Computed values

Calculations on TaSnS2 (No. 194) with PBEsol yield a N(E) within ~0.4 eV of EF of 0.310 states/eV per atom.